With r2SCAN meta-GGA, we obtain for the (041) Ti₃Ge surface in Cmcm a specific surface energy of 1.84 J m-2. With r2SCAN meta-GGA, we obtain for the (101) BeMnB₃ surface in P2₁/m (spin polarization neglected) a specific surface energy of 2.52 J m-2. With r2SCAN meta-GGA, we obtain for the (001) WNb₄Si₃ surface in I4/mcm a specific surface energy of 2.42 J m-2. With r2SCAN meta-GGA, we obtain for the (101) surface of CO2 in P42/mnm a specific surface energy of 0.05 J m-2. Calculations on the (510) SnSb₂ surface in Cmmm with r2SCAN+rVV10 yield a specific surface energy of 0.53 J m-2. With r2SCAN meta-GGA, we obtain for the (101̄4) VHf₃B₈ surface in P6/mmm a specific surface energy of 2.74 J m-2. With r2SCAN+rVV10, we obtain for the (001) surface of In2Al3Sb5 in I-4m2 a specific surface energy of 0.78 J m-2. Calculations on the (410) Cs₂RuOsC₆N₆ surface in Fm3̄m with r2SCAN+rVV10 (remark: may be polar) yield a specific surface energy of 0.89 J m-2. With r2SCAN meta-GGA, we obtain for the (213̄0) RhAlSr₂O₆ surface in P6₃mc a specific surface energy of 1.07 J m-2. Calculations on the (010) surface of Zr3N4 in Cmmm with r2SCAN meta-GGA yield a specific surface energy of 0.84 J m-2. Calculations on the (101̄1) ternary skutterudite Sn₃Co₂Se₃ surface (spin polarization neglected) with r2SCAN meta-GGA yield a specific surface energy of 0.83 J m-2. Calculations on the (100) surface of CsRbZrTe3 in P21/c with r2SCAN meta-GGA yield a specific surface energy of 0.16 J m-2. Calculations on the (0001) Sn₄Ni₅Mn₃ surface in P3̄m1 with r2SCAN meta-GGA yield a specific surface energy of 0.92 J m-2. Calculations on the (331) Ni₂LiSi surface in Fm3̄m (spin polarization neglected) with r2SCAN meta-GGA yield a specific surface energy of 1.51 J m-2. Calculations on the (311) SnGe₂N₂ surface in Cmc2₁ with r2SCAN meta-GGA (remark: may be polar) yield a specific surface energy of 1.14 J m-2. Calculations on the (110) Bi₄AlGaCs₄ surface in Pnma with r2SCAN meta-GGA yield a specific surface energy of 0.23 J m-2. Calculations on the (010) Th₃PoO₈ surface in Cm with r2SCAN meta-GGA yield a specific surface energy of 1.20 J m-2. With r2SCAN+rVV10, we obtain for the (112̄0) Sn₂Ga₆LiNaP₈ surface in P3m1 a specific surface energy of 1.06 J m-2. Calculations on the (011) TiBaTeO₆ surface in Pmc2₁ with r2SCAN+rVV10 (remark: may be polar) yield a specific surface energy of 1.38 J m-2. Calculations on the (022̄1) PtGe₂S₂ surface in R3̄ with r2SCAN+rVV10 yield a specific surface energy of 0.96 J m-2. With r2SCAN+rVV10, we obtain for the (0001) surface of ZrNbS4 in P-3m1 a specific surface energy of 0.18 J m-2. With r2SCAN meta-GGA, we obtain for the (310) surface of K4In4Ge19 in P-43n (remark: may be polar) a specific surface energy of 0.69 J m-2. Calculations on the (011) MnNiMgF₆ surface in P2₁/c with r2SCAN+U yield a specific surface energy of 0.76 J m-2. With r2SCAN meta-GGA, we obtain for the (21̄1̄1) Sr₂Te₇O₁₆ surface in P3 (remark: perhaps lowered by a distortion) a specific surface energy of 0.17 J m-2. With DFT (PBEsol), we obtain for the (321) AlZn₃Rh₄ surface in Im3̄m a specific surface energy of 2.32 J m-2. With r2SCAN meta-GGA, we obtain for the (501) Si₂ON₂ surface in Imm2 a specific surface energy of 2.45 J m-2. With r2SCAN+rVV10, we obtain for the (105) HgCuAgGeTe₄ surface in I4̄ a specific surface energy of 0.49 J m-2. Calculations on the (114) scheelite-type TcRbO₄ surface with r2SCAN meta-GGA yield a specific surface energy of 0.20 J m-2. Calculations on the (001) CoGeTe surface in P2₁/c (spin polarization neglected) with r2SCAN+rVV10 yield a specific surface energy of 1.15 J m-2. Calculations on the (110) BeFe₂As₂ surface in P2₁/m with r2SCAN meta-GGA yield a specific surface energy of 1.03 J m-2. With r2SCAN meta-GGA, we obtain for the (210) TaCuAg₂Te₄ surface in P4̄2m (remark: may be polar) a specific surface energy of 0.47 J m-2. Calculations on the (110) surface of Sn2Ge3SiO12 in Cmm2 with r2SCAN meta-GGA yield a specific surface energy of 1.15 J m-2.